## OH-terminated amorphous SiO2 (4.1 OH nm⁻²), reaction O-H* + SiCl4 → O-SiCl3* + HCl, 1.45 nm² periodic slab model
ωB97M-V//r2SCAN+rVV10 results
remark: r2SCAN+rVV10 missed its lab check on barriers; one patch of a glass that a learned potential made; the slab has a lower form
E_TS relative to the separated reactants: 0.55 eV